At the DFT-r2SCAN level, a Zn atom (neighbours O at 1.87, 1.99, 2.02 and 2.03 Å; nearest metal Zn at 2.95 Å; 4.84 Å from the defect) at an O vacancy with one H 3.1 Å away (charge 0; as H on metal; the missing O was bonded to 2 Ga and 1 Zn; the metals nearest to the vacant site are In at 1.9 Å, Zn at 2.2 Å, Ga at 2.7 Å, In at 3.0 Å and Ga at 3.1 Å) in amorphous In-Ga-Zn oxide (In:Ga:Zn = 1:1:2) (remark: not checked against measurements; a learned potential made the glass; it may ionize in a larger cell; the isotropic part lacks core polarization; this form is never the stable one in HSE06) shows an isotropic ⁶⁷Zn hyperfine coupling of 16.8 MHz, a principal ⁶⁷Zn hyperfine value (smallest in size) of 15.5 MHz, a principal ⁶⁷Zn hyperfine value (middle in size) of 16.1 MHz and a principal ⁶⁷Zn hyperfine value (largest in size) of 18.9 MHz. At the DFT-r2SCAN level, a Zn atom (neighbours O at 1.98, 1.99, 2.03 and 2.04 Å; nearest metal Zn at 2.84 Å; 3.05 Å from the defect) at an O vacancy with one H 3.4 Å away (charge 0; as H on metal; the missing O was bonded to 1 Ga and 3 Zn; the metals nearest to the vacant site are Ga at 1.6 Å, Zn at 1.9 Å, Zn at 2.4 Å, Zn at 2.5 Å and Zn at 3.3 Å) in a-Ga-Zn-O (cation ratio Ga:Zn = 1:5) (remark: not checked against measurements; a learned potential made the glass; the structure isn't a minimum in HSE06; the isotropic part lacks core polarization; this form is never the stable one in HSE06) shows an isotropic ⁶⁷Zn hyperfine coupling of 8.0 MHz, a principal ⁶⁷Zn hyperfine value (smallest in size) of 7.2 MHz, a principal ⁶⁷Zn hyperfine value (middle in size) of 7.5 MHz and a principal ⁶⁷Zn hyperfine value (largest in size) of 9.1 MHz.